Calculated properties

According to PBE, trigonal Mg2Zn4S5Se (P3m1, trigonal) has a directionally averaged hole effective mass (harmonic mean) of 0.649 mₑ. According to PBE, SrAl2ZrO6 (Imm2) (at 3 GPa) has a first-shell Al bond distance (max.) of 2.040 angstrom and a ΔV/V0 of -1.759 %. At the LDA level, hexagonal CoNiP (P-62m) (remark: doubtful) shows an average DOS within approximately ±0.2 eV of the Fermi level of 0.603 states/eV per atom. At the RPBE level, VPtSe4 (C2/m) (-2.4% biaxial strain in the (100) plane, other dimensions held) shows a net magnetic moment μ of 0.20 Bohr magnetons per atom. At the PBE+U level, orthorhombic silver thallium chromium oxide (AgTlCrO3) (Pnma, orthorhombic) shows an E_form of -1.29 eV/atom. According to r2SCAN, hexagonal sodium barium nitride (NaBa3N) (P6_3/mmc, hexagonal) (+3% [0001]/[1-100] shear strain) (remark: doubtful: the cell may not be fully relaxed) has a d_min(Na–first shell) of 4.267 angstrom and a first-shell Na bond distance (max.) of 4.604 angstrom. According to Stillinger-Weber (force field), monoclinic cadmium mercury zinc selenide (Cd2HgZnSe4) (Cm, monoclinic) has a compression modulus of 56 GPa. At the PBE level, ScInN2 (R-3m) (remark: doubtful) shows an electron effective mass m* of 0.22 mₑ. At the LDA level, tetragonal intermetallic Ag6InSn (P4/mmm, tetragonal) (-4.5% biaxial strain parallel to (001), zero out-of-plane strain) shows an average DOS within approximately ±0.2 eV of the Fermi level of 0.287 states/eV per atom. At the PBEsol level, filled skutterudite NaFe4Sb12 shows an average DOS within approximately ±0.4 eV of the Fermi level of 0.714 states/eV per atom, a near-EF spin polarization of -56.79 % and a largest atomic spin magnetic moment of 0.746 μB. As measured, it has an ordered moment of 0.6 μB (filled skutterudite, powder, for Fe, 2 K, neutron diffraction). At the HSE06 level, rhombohedral lithium niobium bismuth oxide (Li2NbBiO6) (R3, rhombohedral) (+4.5% isotropic strain within the (0001) plane) shows a theoretical band-gap energy of 2.53 eV. According to PET-MAD-S 1.6+D3(BJ) (machine-learned potential), monoclinic hafnium zirconium bromide (HfZrBr8) (P2, monoclinic) (remark: without LO-TO splitting) has a highest Γ-point phonon frequency of 278 1/cm. According to PBE, a two-dimensional crystal of MoSeTe (uniaxially strained by +3% along a shortest lattice vector, transverse dimensions unchanged) (remark: without LO-TO splitting) has a highest Γ-point phonon frequency of 311 1/cm. At the PBEsol level, tetragonal Al2AsSb (P-4m2, tetragonal) shows a theoretical band-gap energy of 0.65 eV. At the PBE level, orthorhombic lead hafnium oxide (Pbam, orthorhombic) (+0.5% [010] uniaxial strain) shows an energy difference ΔE with respect to the unstrained lattice of 0.196 meV per atom and an axial stress under uniaxial loading (tensile positive) of 1.035 GPa. According to LDA, monoclinic W2Mo2STe7 (Pm, monoclinic) (-1% [100] uniaxial strain) has a directionally averaged hole effective mass (harmonic mean) of 2.768 mₑ. At the PET-OMat-S (machine-learned potential) level, Cr5Te8 (P-3m1) (-2% biaxial strain in the (0001) plane) shows an energy difference ΔE with respect to the unstrained lattice of 5.125 meV per atom and a direction-averaged in-plane stress σip (positive for tension) of -1.505 GPa. According to PBE, tetragonal HfSi4C3Ge2 (I-4m2, tetragonal) has a mean atomic volume of 15.3 Å^3/atom. According to PBEsol, cubic intermetallic ThPb3 (Pm-3m, cubic) has a Voigt–Reuss–Hill shear modulus of 23.29 GPa, a Hill-averaged Young's modulus of 62.65 GPa, a stiffness matrix element C11 of 85.30 GPa, a stiffness matrix element C12 of 58.38 GPa, a stiffness matrix element C44 of 33.62 GPa and a Poisson's ratio (Voigt–Reuss–Hill average) of 0.345. According to PBE, tetragonal zinc tin lead oxide (ZnSn2PbO4) (I4mm, tetragonal) has a calculated density of 6.556 g cm⁻³, an average nearest-neighbor distance ⟨dNN⟩ of 2.182 angstrom, an a-axis length of 3.902 angstrom, a lattice constant c of 19.10 angstrom and an average distance from the Pb site to its 2 nearest neighbors of 2.388 angstrom. According to HSE06@PBE, tetragonal barium hafnium sulfide (P4mm, tetragonal) has a theoretical band-gap energy of 1.53 eV. At the HSE06 level, a sheet of ScGe2SbS5 (-2% biaxial strain in its plane) (remark: doubtful) shows an electron affinity χ of 5.38 eV. At the revTPSS level, a two-dimensional crystal of SnGeBi4Te8 (under an in-plane biaxial strain of +3.6%) (remark: doubtful) shows a directionally averaged hole effective mass (harmonic mean) of 0.485 mₑ. According to PBEsol, monoclinic HfO2 (P21/c) (+2.4% biaxial strain in the (001) plane, other dimensions held) (remark: doubtful) has a directionally averaged hole effective mass (harmonic mean) of 2.304 mₑ and an energy difference ΔE with respect to the unstrained lattice of 20.86 meV per atom. According to LDA, Fe9NiPtPd (Pm) (remark: doubtful: it includes the strain energy of another functional's geometry) has an E_form of 0.09 eV/atom. According to PBEsol, monoclinic cadmium zinc oxide (CdZnO2) (Cm, monoclinic) (-2% isotropic strain within the (001) plane) has an energy difference ΔE with respect to the unstrained lattice of 2.793 meV per atom and a direction-averaged in-plane stress σip (positive for tension) of -1.581 GPa. At the r2SCAN level, In2ScAlO4 (P-3m1) (remark: without LO-TO splitting) shows a highest Γ-point phonon frequency of 644 1/cm. At the LDA level, InBN2 (P-6m2) shows a mean atomic volume of 14.0 Å^3/atom. According to PBEsol, monoclinic intermetallic RuCo4Ni2 (Cm, monoclinic) (+0.8% isotropic strain within the (010) plane) has a mean atomic volume of 11.0 Å^3/atom. According to HSE06@PBE, trigonal AlBN2 (P3m1, trigonal) (-2.4% isotropic strain within the (0001) plane) has a theoretical direct band gap of 6.624 eV. At the PET-OMat-S (machine-learned potential) level, SnSi9 (R3m) shows a compression modulus of 77 GPa. At the PBE level, LaYAl2O6 (P4/mmm) shows a mean atomic volume of 10.7 Å^3/atom.